First-principles data

- Mg substituting for Al at the Σ11 (113)[1-10] symmetric tilt grain boundary in L12 Al3Sc, 0.9 solute atoms per nm²: r²SCAN closest Mg-Al approach 2.93 angstrom, closest Mg-Sc approach 2.94 angstrom, Bader charge of the Mg solute 1.32 e, additional expansion perpendicular to the boundary plane vs. the clean boundary 0.02 angstrom
- densified glassy SiO2, reaction Si-O + H2 → Si-H + H-O of one molecule with one Si-O bond, lowest identified by screening such bonds: r2SCAN on r2SCAN+rVV10 geometries (remark: barely checked against measurements; the glass is a bond-switching model; probably about 0.2 eV too low, to judge by coupled cluster on molecules) relative TS energy ΔETS (w.r.t. the gas-phase reactant and guest-free glass) 1.82 eV
- (110) surface of MgF2, ligand transfer F* + Si(CH3)3(NMe2) → NMe2* + SiF(CH3)3, which hands NMe2 to a top Mg atom (originally bonded to 5 F), 1.58 nm² supercell: r2SCAN+rVV10 (remark: this method missed its lab check on barriers) activation energy Ea, referenced to the adsorbed state 1.79 eV, transition state energy with respect to the separated reactants 0.43 eV, Ea,rev (from the adsorbed products) 0.03 eV, overall energy barrier, desorption included (largest energy rise from any state to any later state) 2.75 eV
- HfSiO4 in I41/amd, P on Si's site next to Y on Hf's site, charge -1, spin 1/2, about C1 symmetry, nucleus: P with 4 O at 1.58 to 1.68 Å, part of the defect and with the most spin: PBEsol on HSE06 geometries (remark: this charge is never the stable one; the isotropic part lacks core polarization; in a test radical the isotropic part was over 25% off the all-electron value) isotropic component of the phosphorus-31 hyperfine tensor 2664 MHz, b(³¹P) (A∥ = a + 2b) 116 MHz